B2 GdRh
functional: r2SCAN meta-GGA
heat of formation: -0.8 eV per atom
expt.: formation enthalpy = -0.75 eV/atom (298 K, high temperature calorimetry)

Ta2Cr2C3 [C2/m], wavelength: 633, thickness: 10
functional: PBEsol, from the optical spectrum
free-carrier plasma frequency ωp: 3.29 eV

RhAg7 [Fm-3m, cubic]
functional: r²SCAN, with independent particles
imaginary refractive index k of the film at 365 nm: 2.31
Re(ñ) of the film at 365 nm: 1.23

SrPo [Fm-3m]
functional: r²SCAN+rVV10
heat of formation: -1.8 eV per atom

Ca2FeN2 [C2/m, monoclinic]
functional: r2SCAN meta-GGA
G-modulus: 45 GPa
Young modulus: 114 GPa

(211)-oriented Sr3Ni4In4 surface [I-43m, cubic], spin-restricted
functional: r2SCAN meta-GGA
surface energy per unit area: 0.9 J/m²

Nb3GaC2 [P63/mmc, hexagonal]
functional: r2SCAN meta-GGA
minimum over directions of the phonon-limited resistivity ρ at 300 K (r2SCAN, with SOC correction if any): 54.87 uOhm cm

CdWN2 [P63/mmc]
functional: r2SCAN meta-GGA
cutoff MFP giving half of the total lattice thermal conductivity at 300 K by the BTE with the r2SCAN meta-GGA: 24.5 nm
relative weight of four-phonon processes in the scattering of heat-conducting phonons at 300 K (r2SCAN Boltzmann transport): 10.7 %
ratio of polycrystalline to single-crystal lattice thermal conductivity for 50 nm grains at 300 K in r2SCAN: 65.2 %

CdGaAsS [R3m]
functional: a model fitted to full electron-phonon transport (PBEsol, on bands fitted to HSE06's)
maximum n-type power factor (direction-averaged, from a model fitted to full matrix elements): 12 μW/(cm K²)

ordered Hg0.2Zn0.8Se [R3m, rhombohedral]
functional: r²SCAN+rVV10
incompressibility: 64 GPa

Hf2Ti2C3 [C2/m, monoclinic]
functional: r2SCAN meta-GGA
heat of formation: -1.0 eV per atom

Bi4SeS2 [R-3m]
functional: DFT-LDA
V/N: 27 Å³ per atom

Hf4N3 [C2/m, monoclinic]
functional: anisotropic Eliashberg theory in r²SCAN
anisotropic Migdal–Eliashberg critical temperature Tc calculated with r²SCAN: 1.4 K

(311)-oriented VFe surface [Fd-3m, cubic]
functional: r2SCAN meta-GGA
surface energy per unit area: 2.5 J/m²

Lu3Al [P63/mmc, hexagonal]
functional: r2SCAN meta-GGA
incompressibility: 55 GPa

(230)-oriented Ag2CdSiSe3S surface [Pmn21, orthorhombic]
functional: r2SCAN meta-GGA
surface energy per unit area: 0.3 J/m²

double perovskite Ba2MgWO6 [Fm-3m]
functional: r²SCAN0
high-frequency dielectric constant: 3.88
lowest Γ-point optical vibrational wavenumber: 127 cm⁻¹
highest Γ-point phonon frequency including LO–TO splitting: 850 cm⁻¹

Zr2AlN MAX phase
functional: r2SCAN meta-GGA
r2SCAN electron-phonon resistivity at 300 K in the lowest-resistivity direction: 22.50 uOhm cm
ratio of the largest to the smallest principal resistivity calculated with r2SCAN: 1.34
electrical resistivity due to phonon scattering at 77 K, calculated with Ziman's formula and the r2SCAN functional: 2.69 uOhm cm
r2SCAN phonon-limited TCR at 300 K: 0.401 % per K
electron transport lifetime τtr at 300 K (Drude model, r2SCAN): 11.9 fs
Drude plasma frequency calculated with r2SCAN: 4.08 eV

KCaBi [P4/nmm, tetragonal]
functional: a calculation of effective masses (r²SCAN on HSE06's structure, without spin-orbit coupling)
m*e along the lightest axis: 0.18 m0
largest principal value of the conduction-band effective mass tensor: 0.28 m0
m*_DOS,e: 0.20 m0
energy separation to the next conduction band at the CBM: 1.15 eV
minimum energy separation to the next conduction band for states near the CBM: 1.06 eV
magnitude of the exchange splitting of the conduction band edge: 0.00 eV

MgAg2Au3 [Cmmm, orthorhombic]
functional: r2SCAN meta-GGA
net magnetization: 0.0 μ_B/atom

Cu3VTe2Se2 [Cmm2]
functional: r²SCAN+rVV10
heat of formation: -0.4 eV per atom

Ag2ZnIn2S5 [C2221, orthorhombic], gap: own
functional: MPB, on r²SCAN
shortest wavelength with anomalous dispersion in a waveguide: 1468 nm

wurtzite-derived orthorhombic ZnSnN2 [Pna21, orthorhombic]
functional: r2SCAN meta-GGA
theoretical density: 6.54 g/cm3
ΔE vs. competing phases: -71 meV/atom
cohesive energy per atom: 3.67 eV per atom

chalcopyrite MgSnAs2 [I-42d]
functional: Boltzmann equation in r²SCAN+rVV10
max/min LTC anisotropy at 300 K (DFT-r2SCAN + BTE): 1.04
300 K lattice thermal conductivity (LTC) in the lowest-κ direction from r2SCAN Boltzmann transport calculations: 12.88 W/(m·K)
mean fractional phonon linewidth ⟨Γ/ω⟩ at T = 300 K from vdW-corrected r²SCAN: 0.8 %
orientation-averaged phonon thermal conductivity at 300 K from r²SCAN Boltzmann transport calculations: 13.06 W/(m·K)

NdMn2Si2 [I4/mmm, tetragonal]
functional: r2SCAN meta-GGA
heat of formation: -0.6 eV per atom

La2Sc2O5 [Imma, orthorhombic]
functional: r2SCAN meta-GGA
V/N: 15 Å³ per atom

(101)-oriented SrY2Se4 surface [Pnma, orthorhombic]
functional: r²SCAN+rVV10
surface energy per unit area: 0.8 J/m²

Te2O5 [P21, monoclinic]
functional: r²SCAN+rVV10
maximum M2 (longitudinal acoustic mode): 14.20 10⁻¹⁵ s³/kg
Brillouin figure (n⁷p²/ρv)_max: 316.8 10⁻⁹ m² s/kg
orientation-averaged dn/dp: 10.10 10⁻³ per GPa
maximum stress-optic constant C: 16.2 per TPa

CdGaSbS [R3m, rhombohedral]
functional: r2SCAN meta-GGA
r2SCAN λep at a hole doping of 0.1 h⁺/atom: 0.39
ω_log (r2SCAN, 0.1 holes/atom): 10.8 meV
r2SCAN-based critical temperature for superconductivity in anisotropic theory under p-type doping of 0.1 holes per atom: 0.4 K
superconducting critical temperature Tc at a hole concentration of 0.1 per atom in r2SCAN: 0.4 K

Ba5Sb2O2 [Ima2, orthorhombic]
functional: r2SCAN meta-GGA
theoretical density: 5.04 g/cm3
ΔE vs. competing phases: 23 meV/atom
cohesive energy per atom: 4.30 eV per atom

Ca2MgCl6 [C2/m, monoclinic], temperature: 300
functional: r²SCAN+U+rVV10
highest directional κL at 300 K (vdW-corrected r²SCAN+U): 3.4 W/(m·K)
average lattice thermal conductivity of the isotopically pure crystal at 300 K (BTE, r2SCAN+U): 2.36 W/(m·K)
Γ_4ph/Γ_total of heat-carrying phonons at 300 K (r2SCAN+U, BTE): 17.0 %
mean free path at which the normalized cumulative κph reaches 0.5 at 300 K in r²SCAN+U BTE calculations: 10.7 nm
lattice thermal conductivity along the a axis at 300 K from the Boltzmann transport equation with r2SCAN+U: 1.92 W/(m·K)
lattice thermal conductivity along the b axis at 300 K (BTE, r2SCAN+U): 2.98 W/(m·K)

InIrO4 [P21/c, monoclinic]
functional: r2SCAN meta-GGA
heat of formation: -1.2 eV per atom